Task: estimate the r²SCAN+rVV10 result for the (10-10) facet of IrNi [R-3m] (t_film = 5.3 Å) (remark: doubtful: it includes the strain energy of another functional's geometry).
Answer: specific surface energy 3.0 J/m²

Task: estimate the r²SCAN result for the neutral Hf vacancy (V_Hf) in ScHfPt4Si2 [Amm2] (32-atom cell, chemical potentials of the pure elements).
Answer: E_form 3.4 eV

When TiO2 (phase not stated) is measured, the formation enthalpy is -944.7 kJ/mol (298 K).
Q: What does MACE-MPA-0 (machine-learned potential) give for TiO2 [P6222]?
A: The E_f is -3.2 eV per atom.

Q: What does GGA-PBEsol give for Ga2AlAs3 [P31m]?
A: The S-wave velocity of the polycrystalline material is 2.929 km/s and the Debye temperature from elastic constants is 342.1 K.

Task: estimate the r²SCAN+SOC result for the (010) facet of wurtz-stannite Ag2ZnSiS4 (t_film = 13.8 Å) (remark: doubtful: it includes the strain energy of another functional's geometry).
Answer: specific surface energy 0.3 J/m²

Q: What does r²SCAN give for TiCo2B4 [Immm]?
A: The cell parameter a is 2.988 angstrom, the lattice constant b is 3.067 angstrom and the unit cell dimension c is 12.25 angstrom.

Task: estimate the HSE result for the (110) facet of MgNiN [P4/mmm] (t_film = 13.2 Å) (remark: doubtful).
Answer: max. atomic spin moment m_s 0.870 μ_B

Task: estimate the optPBE-vdW result for YLu3W4N12 [C2] (remark: doubtful: it includes the strain energy of another functional's geometry).
Answer: E_f -1.1 eV per atom

Task: estimate the GGA-PBEsol result for BaSrW2O8 [I-4m2].
Answer: softest optical mode frequency at q = 0 (negative if unstable) 52.78 cm⁻¹

Task: estimate the GGA-PBEsol result for the (010) facet of TaNbMo2 [Cmm2] (t_film = 6.9 Å).
Answer: calculated band gap E_g 0.0 eV

Q: What does DFT-LDA give for neutral Te on the In site (Te_In) (site 4 of 4) in In4Ga4Se7Te [P1] (periodic cell with 32 atoms)?
A: The total magnetization of the cell is 1 μ_B and the max. atomic spin moment m_s is 0.416 μ_B.

Q: What does r²SCAN give for a neutral Nb-on-Rh antisite in Nb2RhCo2 [P4/mbm] (30-atom cell)?
A: The mean radial displacement of the defect's first coordination shell (positive outward) is 0.014 angstrom and the largest host-atom relaxation distance is 0.296 angstrom.

Q: What does HSE give for LaCrCl5F [I4mm] (remark: doubtful)?
A: The CBM effective mass is 0.89 m_0.

Task: estimate the GGA-PBEsol result for the (010) facet of DyNiIn2 [Cmcm] (t_film = 10.2 Å).
Answer: work function 3.2 eV

Q: What does HSE give for the (110) facet of MgCu2In [Fm-3m] (t_film = 8.9 Å) (remark: doubtful: it includes the strain energy of another functional's geometry)?
A: The specific surface energy is 0.9 J/m².

Task: estimate the HSE06+D3 result for a sheet of BiSb3Se4Te2 [Cm] (3 layers) (remark: doubtful: the cell may not be fully relaxed).
Answer: calculated band gap E_g 1.1 eV

Q: What does PET-MAD-S 1.6 (machine-learned potential) give for the (010) facet of LiPoO2Br [P2_1/m] (t_film = 8.2 Å)?
A: The specific surface energy is 0.4 J/m².

Task: estimate the HSE result for the (010) facet of LiCNS [Pnma] (t_film = 3.6 Å).
Answer: calculated band gap E_g 5.8 eV

Task: estimate the SevenNet-l3i5 (machine-learned potential) result for Mn substituting for Ru in RuSn2 [I4/mcm] (1 in 8).
Answer: energy of substitution 0.2 eV

Task: estimate the GGA-PBEsol result for the (100) facet of WCo2Ni [I-4m2] (t_film = 7.1 Å).
Answer: density of states N(E) averaged over approximately E_F ± 0.2 eV 1.217 states/eV per atom, spin polarization near the Fermi level -29.56 % and max. atomic spin moment m_s 1.416 μ_B

Task: estimate the r²SCAN result for the (100) facet of ZrMoGe [Pnma] (t_film = 14.0 Å).
Answer: density of states N(E) averaged over approximately E_F ± 0.2 eV 0.543 states/eV per atom

Task: estimate the rSCAN result for Ca3FeO4 [Pm-3m] (remark: doubtful: the run may have ended in a false, metastable or unconverged electronic or spin state).
Answer: density of states N(E) averaged over approximately E_F ± 0.4 eV 0.402 states/eV per atom and spin polarization near the Fermi level -100 %

Q: What does GGA-PBEsol give for Pd2Au5Ag2 [C2/m]?
A: The E_f is -0.1 eV per atom.

Q: What does PET-OMat-S (machine-learned potential) give for Ta2MoPd [P4/mmm]?
A: The E_f is -0.2 eV per atom.